Calculated properties

amorphous InGaZnO4 (cooled at 270 K/ps), O atom (bonded to 2 In and 2 Zn; to 3 In and 1 Zn without the defect; 1.69 Å from the defect) at an O vacancy (charge +2; the missing O was bonded to 2 In and 2 Zn; nearest metals Zn at 1.6 Å, Zn at 1.9 Å, In at 2.5 Å, In at 2.6 Å and Ga at 3.0 Å)
functional: r2SCAN meta-GGA
remark: not checked against measurements; a learned potential made the glass; includes a lasting rearrangement of the glass; without the cell's charged background, about 0.2 eV higher per unit of positive charge; with the core hole its sign may differ
initial-state O 1s binding energy relative to the average for oxygen in the defect-free film: -0.16 eV
O 1s BE shift (initial state only, same atom, defective minus pristine): -0.03 eV